Simulation summary

Task: estimate the HISS result for the (001) surface of orthorhombic scandium chromite (ScCrO₃) (space group Pnma) (d_slab = 5.0 Å) (remark: not the ground state).
Answer: magnetic moment 0.60 μB/atom

Q: What does PBEsol give for monoclinic Ba₃IrO₆ (space group C2/m) (remark: not the ground state)?
A: The magnetic moment is 0.29 μB/atom.

Task: estimate the PBEsol result for a (110)-oriented tetragonal HfTaMn₂ surface (space group P4/mmm) (d_slab = 4.3 Å).
Answer: magnetic moment 0.67 μB/atom

Q: What does HSE12s give for tetragonal Sr₂MnO₃F (space group P4/nmm) (remark: not the ground state)?
A: The magnetic moment is 0.57 μB/atom.

Q: What does MS0 give for tetragonal Co₄Ni (space group I4/m)?
A: The magnetic moment is 1.56 μB/atom.

Q: What does MS0 give for NiF3 (space group R-3)?
A: The magnetic moment is 0.25 μB/atom.

Task: estimate the PBEsol result for the (001) surface of TaV2N (space group C2/m) (11.3 Å film).
Answer: magnetic moment 0.18 μB/atom

Q: What does HSE06 give for a (010)-oriented monoclinic FeAuSb₄ surface (space group P2₁/c) (d_slab = 6.4 Å)?
A: The magnetic moment is 0.18 μB/atom.